Calculated properties

Compound, Symmetry, Case, Method, Remark, Result, lab value
SrPb₂Te₂Se, "C2/m, no. 12", -, GGA-PBEsol, -, harmonic mean of the directional hole effective masses 0.308 m0; ΔE_mix vs. P3̄m1 SrPb₂Te₃ and P3̄m1 SrPb₂Se₃ 4.784 meV/atom, -
Ba₂LuBiO₆, "C2/m, no. 12", -, r²SCAN, -, cell parameter a 10.43 angstrom; lattice parameter b 6.024 angstrom; unit-cell edge length c 6.048 angstrom, -
Hf5ZrC4N2, P3m1, "neutral C-on-N antisite (site 1 of 2), 48-atom cell, from the pure elements", optB88-vdW, doubtful: it includes the strain energy of another functional's geometry, E_f 2.02 eV, -
MgVRu₂, "P4/mmm, no. 123", -, HSE, doubtful: it includes the strain energy of another functional's geometry, E_f -0.38 eV/atom, -
TiMo₃STe₇, "Pm, no. 6", "bromine on the tellurium site (BrTe) (site 1 of 7), 1 in 14", HSE, doubtful: it includes the strain energy of another functional's geometry, substitution energy E_sub 0.35 eV, -
Mn₂HfWO₈(010) slab, "Cmmm, no. 65", 10.5 Å film, GGA-PBEsol, not the ground state, specific surface energy 0.28 J/m^2, -
TaMn, Pm-3m, "(110) surface, 6.4 Å film", HISS, -, work function φ 4.79 eV, -
ZrTiTa2Si8, C2, "Nb substituting for Ta, 1 in 6", GGA-PBEsol, -, substitution energy E_sub -0.40 eV, -
CaHf₃Pd₁₂, "P4/mmm, no. 123", "tungsten on the hafnium site (WHf) (site 1 of 2), 1 in 6", r²SCAN, -, substitution energy E_sub 4.06 eV, -
Ba₂RuO₂Se₂(010) slab, "C2/m, no. 12", 8.0 Å film, HSE12s, -, ionisation energy 3.85 eV, -
FeCoPt₃Ni₄, "Cm, no. 8", -, HSE, -, net magnetic moment μ 1.19 μB per atom, -
Ba₂SrIn₂P₄, "C2/m, no. 12", -, GGA-PBEsol, -, electron band mass 0.27 m0, -
strontium iodide (SrI₂), "Pbca, no. 61", -, AM05, -, E_f -2.06 eV/atom, formation enthalpy = -135.5 kcal/mol (298 K)
NiSe₂V₂O₁₀, "P1̄, no. 2", "neutral oxygen vacancy (Vac_O) (site 5 of 5), 30-atom cell, from the pure elements", GGA-PBEsol, doubtful, E_f 3.45 eV, -
SrAu2SnS4, I222, -, HSE03, -, calculated Eg 1.66 eV, -
InGa₆P₃As₄, "R3m, no. 160", "neutral phosphorus antisite on the gallium site (PGa) (site 4 of 6), 42-atom cell", LDA, -, net spin magnetic moment per cell 0.000 μB; maximum site-projected spin moment 0.000 μB, -
AgTl₂CrCl₆, "C2/m, no. 12", -, HSE, -, calculated widest gap in the density of states around EF 2.829 eV; calculated ε(lowest unoccupied) − ε(highest occupied) 2.829 eV; maximum site-projected spin moment 2.891 μB, -
YAgSe₂, "P4̄2₁m, no. 113", -, PET-OMat-S (machine-learned potential), -, elastic constant C44 26.05 GPa; polycrystalline Poisson's ratio ν (Hill average) 0.286, -
IrRh4Al5, P4/mmm, "neutral Al vacancy (site 2 of 3), 40-atom cell", LDA, -, density of electronic states g(E) within roughly 0.4 eV on either side of the Fermi level 0.213 states/eV per atom, -
TaAu5, P-62m, "(10-10) surface, 12.8 Å film", r2SCAN+SOC, -, calculated Eg 0.00 eV, -
RbKCa₂Sb₂, "P4mm, no. 99", "barium on the rubidium site (BaRb), 1 in 4", LDA, "doubtful: the moment doesn't fit the electron count, so bands are partly filled on this k-mesh", net spin magnetic moment per cell 0.609 μB; maximum site-projected spin moment 0.050 μB, -
Pt₅Ag₃, "C2/m, no. 12", "copper on the silver site (CuAg) (site 1 of 2), 1 in 9", r²SCAN, -, density of electronic states g(E) within roughly 0.4 eV on either side of the Fermi level 0.856 states/eV per atom, -
PtTe5, Cmmm, "Pd substituting for Pt, 1 in 6", optPBE-vdW, -, density of electronic states g(E) within roughly 0.4 eV on either side of the Fermi level 0.282 states/eV per atom, -
Ca₃Ag₈Ga, "Cm, no. 8", -, r2SCAN+SOC, -, density of electronic states g(E) within roughly 0.4 eV on either side of the Fermi level 0.413 states/eV per atom, -